{"compound": "near-interface C dangling bond with three Si back-bonds at SiO₂/4H-SiC(1-100)", "system": "1.2 Å into the 4H-SiC from interface 2, total charge 0, reaction: C• + H2 → C-H + H", "method": "r2SCAN meta-GGA", "remark": "one path at one site in one model; the same calculation in HSE06 missed its lab check", "relative energy of the initial state (zero: separated neutral dangling bond and H₂ gas molecule) [eV]": -0.02, "energy of the transition state with respect to the neutral dangling bond plus free H₂ [eV]": 0.72, "E_FS relative to neutral DB + H₂(g) [eV]": 0.24, "ΔE(∞), reactants and products each at infinite separation [eV]": 0.30}